{"compound": "bare monoclinic ZrO2(-111)", "system": "surface Zr atom (bonded to 6 O, and to N of the adsorbate; 1.1 Å below the adsorbate-free surface's top heavy atom) beside intact adsorbed HNMe2, coverage 0.75 per nm²", "method": "r²SCAN ΔSCF on r²SCAN+rVV10 geometries", "remark": "its lab check passed, but had no case like this; its calibration, in a metal, may not carry over; less sure for a transition metal in a compound", "Zr 3d5/2 core-level binding energy (CLBE, from the surface's pre-adsorption vacuum level, aligned to one measured peak) [eV]": 186.84}